First-principles data

Formula & Symmetry & Functional & Remark & Result \\
\hline
YPd2Sn2 & I4/mmm & PBEsol & - & wavenumber of the lowest-lying optical phonon at the Brillouin zone centre (negative if imaginary) -31.05 1/cm; R(589 nm) 43.70 %; refractive index at a wavelength of 589 nm 2.243; 589 nm extinction coefficient 2.328; refractive index at a wavelength of 193 nm 1.521; 193 nm extinction coefficient 2.027 \\
monoclinic NbTaAl$_{2}$O$_{8}$ & P2, #3 & MACE-MPA-0+D3(BJ) (machine-learned potential) & - & wavenumber of the lowest-lying optical phonon at the Brillouin zone centre (negative if imaginary) 129.0 1/cm \\
Sn2PbSi5 & Cmm2 & SevenNet-0 (machine-learned potential) & doubtful: it relaxed to a cell whose proportions differ from the given one's by over 8% & wavenumber of the lowest-lying optical phonon at the Brillouin zone centre (negative if imaginary) 45.95 1/cm \\
BaRh3Ge2 & P6/mmm & PBEsol & - & wavenumber of the lowest-lying optical phonon at the Brillouin zone centre (negative if imaginary) 57.97 1/cm \\
rhombohedral TcCsCl$_{6}$ & R$\bar{3}$m, #166 & LDA & - & wavenumber of the lowest-lying optical phonon at the Brillouin zone centre (negative if imaginary) 41.19 1/cm \\
uranium nickel phosphide (UNi$_2$P$_2$) & P4/nmm & PBEsol & - & wavenumber of the lowest-lying optical phonon at the Brillouin zone centre (negative if imaginary) 26.47 1/cm \\
In3AsS3 & Cm & MACE-MPA-0 (machine-learned potential) & - & wavenumber of the lowest-lying optical phonon at the Brillouin zone centre (negative if imaginary) 39.07 1/cm \\
orthorhombic Ga$_{2}$AuBa & Cmcm, #63 & HSE06 & - & wavenumber of the lowest-lying optical phonon at the Brillouin zone centre (negative if imaginary) 50.86 1/cm \\
tetragonal Mg$_{2}$CuPt$_{2}$MnTi$_{2}$ & P$\bar{4}$m2, #115 & r2SCAN & - & wavenumber of the lowest-lying optical phonon at the Brillouin zone centre (negative if imaginary) 87.89 1/cm \\
monoclinic ZnMgRh$_{2}$Ti$_{2}$ & C2/m, #12 & MACE-MPA-0 (machine-learned potential) & - & wavenumber of the lowest-lying optical phonon at the Brillouin zone centre (negative if imaginary) 66.12 1/cm \\
trigonal Zn$_{3}$Se$_{2}$Te & P3m1, #156 & Stillinger-Weber (force field) & - & wavenumber of the lowest-lying optical phonon at the Brillouin zone centre (negative if imaginary) 61.52 1/cm \\
trigonal SbGa$_{3}$P$_{4}$ & P3m1, #156 & PET-MAD-S 1.6 (machine-learned potential) & - & wavenumber of the lowest-lying optical phonon at the Brillouin zone centre (negative if imaginary) 32.14 1/cm \\